We ran r2SCAN on lanthanum bismuth selenide (La3BiSe6) (Cmc21, no. 36) (remark: without LO-TO splitting) and found that its highest zone-center phonon frequency is 190 cm-1. When the In4Sb3Se(105) surface (I4/mmm, no. 139) is calculated with r2SCAN+rVV10, the surface energy is 0.55 J/m2. When A15 Mo3Si (Pm-3n) is calculated with r2SCAN, the net magnetic moment is 0.00 μB/atom. When pyroxene-type BiGaO3 is calculated with HSE06, the calculated least direct gap is 3.17 eV and the calculated band gap with spin-orbit coupling is 2.91 eV. We ran r2SCAN+rVV10 on indium tin antimonide (InSnSb) (Pnma, no. 62) and found that its density is 7.14 g/cm³, its energy above competing phases is 234 meV/atom, its cohesive energy is 2.87 eV/atom and its states at Fermi level is 0.44 per eV per atom. We ran r2SCAN on barium copper sulfide (BaCu2S2) (I41/amd, no. 141) and found that its net magnetic moment is 0.00 μB/atom. When the Hf-Ni-Au compound HfNiAu (Pnma, no. 62) is calculated with r2SCAN, the shear modulus is 53 GPa and the Young's modulus is 145 GPa. We ran r2SCAN on Mg3TeSe2 (Cc, no. 9) and found that its volume is 28.6 Å³/atom. We ran r2SCAN on SnAsTe3 (R3m, no. 160) and found that its shear modulus is 11 GPa and its Young's modulus is 30 GPa. When the triple perovskite Ba3CoNb2O9(10-12) surface is calculated with r2SCAN, the surface energy is 1.09 J/m2. When silver zinc indium telluride (AgZn2InTe4) (I-42m, no. 121) (temperature: 300) is calculated with PBEsol, the lattice thermal conductivity in its best direction at 300 K by the Boltzmann equation in PBEsol is 4.48 W/(m K), the mean lattice thermal conductivity with one isotope of each element at 300 K by the Boltzmann equation in PBEsol is 4.42 W/(m K), the share of the heat-carrying phonons' scattering that is by four-phonon collisions at 300 K by the Boltzmann equation in PBEsol is 21.9 %, the free path beyond which half of the heat is carried at 300 K by the Boltzmann equation in PBEsol is 134.4 nm, the lattice thermal conductivity along a at 300 K by the Boltzmann equation in PBEsol is 4.48 W/(m K) and the lattice thermal conductivity along b at 300 K by the Boltzmann equation in PBEsol is 4.48 W/(m K). We ran r2SCAN on yttrium iron carbide (Y12Fe5C15) (P-62m, no. 189) and found that its calculated band gap is 0.00 eV. When NaCrO(AsO4) (C2/c, no. 15) is calculated with r2SCANh, the formation energy is -1.85 eV/atom. We ran r2SCAN on sodalite-type Mg4P6N12S and found that its shear modulus is 78 GPa and its Young's modulus is 201 GPa. We ran r2SCAN on Sc2SnP (P63/mmc) and found that its bulk modulus is 81 GPa. We ran r2SCAN on La4GeSe3 (I4/mmm, no. 139) and found that its net magnetic moment is 0.00 μB/atom. We ran HSE06 on strontium scandium oxide (Sr2Sc2O5) (Cmce, no. 64) and found that its calculated band gap is 4.90 eV. When MnFeCo2 (P4/mmm) is calculated with r2SCAN, from the optical spectrum, the plasma energy of the free electrons is 4.49 eV. When the (101) surface plane of manganese iridium oxide (MnIrO4) (I41md, no. 109) is calculated with r2SCAN (remark: may be polar), the surface energy is 1.88 J/m2. We ran r2SCAN on bismuth sulfide (Bi5S7) (C2/m, no. 12) and found that its volume is 26.4 Å³/atom. When the La-Mg-Ga compound La3Mg2Ga9 (Immm, no. 71) (gap: HSE06, wavelength: 248, period: 100, width: 30, height: 150) is calculated with Meep, on PBEsol, the wire-grid extinction ratio at 248 nm is 22.8 dB and the wire-grid transmittance at 248 nm is 53 %. When cesium palladium antimonide (CsPd2Sb) (P63/mmc, no. 194) is calculated with r2SCAN+rVV10, from the optical spectrum, the plasma energy of the free electrons is 4.63 eV. When calcium aluminum oxide (Ca2Al2O5) (Ima2, no. 46) is calculated with HSE06, the formation energy is -3.13 eV/atom. In the lab, Ca2Al2O5 (phase not stated) shows a formation enthalpy of -704 kcal/mol (298 K). We ran HSE06 on Tl2CS3 (C2/c, no. 15) and found that its net magnetic moment is 0.00 μB/atom. We ran r2SCAN+rVV10 on the K-Zn-Bi compound K6ZnBi5 (Pmmn, no. 59) and found that its mean linear thermal expansion at 300 K in the full quasi-harmonic approximation by r2SCAN is 30.5 10⁻⁶/K, its share of the positive part of the expansion at 300 K that modes with a negative Grüneisen parameter cancel, by r2SCAN is 1 % and its adiabatic warming under pressure at 300 K by r2SCAN with dispersion forces is 22.89 K/GPa. When hexagonal Li2O2 (P63/mmc, no. 194) is calculated with Boltzmann equation in r2SCAN, the share of the lattice thermal conductivity that is tunnelling between modes at 300 K by the Boltzmann equation in r2SCAN is 8.07 %, the ratio of the lattice thermal conductivity in r2SCAN at 300 K in the best direction to that in the worst is 1.28, the lattice thermal conductivity in r2SCAN at 300 K in the worst direction is 5.70 W/(m K), the mean width of the phonons, as a share of their frequency, in r2SCAN at 300 K is 4.0 % and the mean lattice thermal conductivity at 300 K by the Boltzmann equation in r2SCAN is 6.75 W/(m K). We ran r2SCAN+rVV10 on gallium bismuth arsenide (Ga4Bi3As) (I-42m, no. 121) and found that its bulk modulus is 50 GPa. When lithium copper germanide (Li2Cu3Ge) (R-3m, no. 166) is calculated with r2SCAN, the shear modulus is 41 GPa and the Young's modulus is 105 GPa. We ran a photodiode's simulation (drift-diffusion, with HSE06's gap and carriers and r2SCAN's spectrum) on Ag2ZnGeTe4 (I-4, no. 82) and found that its photodiode bandwidth is 27.81 GHz, its bandwidth-efficiency product is 27.74 GHz, its saturation current density is 3047.4 A/cm² and its quantum efficiency at 980 nm is 100 %. When Fe5Al6 (I4/mmm) is calculated with r2SCAN, the bulk modulus is 123 GPa. We ran r2SCAN+rVV10 on actinium zinc telluride (Ac2Zn2Te) (R-3m, no. 166) and found that its formation energy is -0.93 eV/atom. When calcium gallium oxide (Ca3Ga4O9) (Cmm2, no. 35) is calculated with HSE06, the calculated band gap is 4.43 eV.